Simulation summary

Cu2SiS3 in Imm2, No. 44; LDA (remark: doubtful: the gap is so narrow that the bands may be inverted); hole conductivity effective mass (directional harmonic mean): 1.150 m_0